Calculated properties

gallium monosulfide, freestanding sheet by PBEsol → EA 3.70 eV